{"compound": "FeCo₄Al", "space_group": "P3m1", "method": "r²SCAN", "bulk modulus [GPa]": 187}
{"compound": "LaAuO₃", "space_group": "Pbcm", "method": "GGA-PBEsol", "bulk modulus [GPa]": 114}
{"compound": "Hf₃SiC", "space_group": "Cmcm", "method": "r²SCAN", "bulk modulus [GPa]": 172}
{"compound": "MnVO₄", "space_group": "Cmcm", "method": "r2SCAN+U", "bulk modulus [GPa]": 104}
{"compound": "Ti₆CN", "space_group": "P3̄1c", "method": "r²SCAN", "bulk modulus [GPa]": 159}
{"compound": "Sr2Ag2Al", "space_group": "Fdd2", "method": "GGA-PBEsol", "bulk modulus [GPa]": 41}
{"compound": "Gd2CoSi2", "space_group": "C2/m", "method": "r²SCAN", "bulk modulus [GPa]": 88}
{"compound": "Pd₄Pt₄Cd", "space_group": "I4/mmm", "method": "r²SCAN", "bulk modulus [GPa]": 206}